At the optB88-vdW on rev-vdW-DF2 geometries level, an ordered monolayer of the phosphonic acid C12H27O3P (R-PO(OH)2 → RPO3* + H2, R = dodecyl) on bare Pt(111) substrate (3.75 molecules/nm², 1 per cell) (remark: not checked against measurements) shows an average reaction energy per adsorbate (uncoated surface and gas as reference, negative = favourable) of -1.18 eV.
According to rev-vdW-DF2, an ordered monolayer of the thiol C12H26S (R-SH → RS* + ½ H2, R = dodecyl) on bare Nb(110) substrate (5.21 molecules/nm², 2 per cell) (remark: not checked against measurements) has an average reaction energy per adsorbate (uncoated surface and gas as reference, negative = favourable) of -3.48 eV, a reaction energy per unit area relative to the uncoated surface and gas-phase molecules (negative = favorable) of -18.1 eV/nm² and a bare-surface work function Φ0 of 4.68 eV.